DFT results

Crystal  Space group  Theory  Shear modulus μ [GPa]  Young's modulus E [GPa]  lab value
Mo₈NbY₇F₄₈  P1̄  r²SCAN+U  14  25  -
Rh5In7  I4mm  DFT (r2SCAN)  37  101  -
SnPd₆Sc  P4/mmm  DFT (r2SCAN)  63  168  -
VSbO₅  C2/c  r²SCAN+U  41  99  -
Zn₁₂Ca  I4/mmm  DFT (r2SCAN)  47  119  -
Tl₂GeSe₃  P1̄  DFT (r2SCAN)  7  18  -
Zr₄HfC₅  I4/mmm  DFT (r2SCAN)  176  423  -
Mo₁₅TiY₁₆O₄₈  P1̄  r²SCAN+U  71  188  -
InAg₃Li  P2₁/m  DFT (r2SCAN)  24  65  -
TaBaSe₃  P6₃/mmc  r²SCAN+rVV10  13  37  -
In₃La₉O₂  P3̄m1  DFT (r2SCAN)  27  70  -
TlCu4Se3  P4/mmm  DFT-PBEsol  20  53  -
Ba2CuGa  R3m  r²SCAN+rVV10  5  14  -
MgMnZr2O6  R3  r²SCAN+U  67  176  -
La4Ti3O12  R-3  DFT (r2SCAN)  78  202  -
Ta₃SiN  Cmcm  DFT (r2SCAN)  132  339  -
Ga₂Pd  Fm3̄m  DFT (r2SCAN)  18  52  -
V₂La₃N₆  I4/mmm  DFT (r2SCAN)  87  222  -
Na₃BN₂  P2₁/c  r²SCAN+rVV10  26  67  -
SnGe₇  P4̄3m  DFT (r2SCAN)  48  116  -
Mn₅O₈  C2/m  r²SCAN+U+rVV10  62  165  -
InTi₂N MAX phase  -  DFT (r2SCAN)  97  239  -
fergusonite NbPrO₄  -  DFT (r2SCAN)  41  109  -
anti-CdI2-type W₂C  -  DFT (r2SCAN)  163  421  W2C (hexagonal): Young's modulus = 428 GPa
Bi₂FeGd₆  P6̄2m  DFT (r2SCAN)  30  76  -
Sn₃Zr₅S  P6₃/mcm  DFT (r2SCAN)  76  188  -
V₂Hf₃Ge₃  P6₃/mcm  r²SCAN+rVV10  89  221  -
Sn₂Hf₅  R3̄m  DFT (r2SCAN)  37  100  -
Ir₃Ba₂O₈  C2/m  r²SCAN+rVV10  21  60  -
Co₇MgSi₁₆  Fm3̄m  DFT (r2SCAN)  67  178  -
MoZnO₄  P2/c  r²SCAN+rVV10  45  123  -
Sc₅GeTe₄  I4/m  DFT (r2SCAN)  37  94  -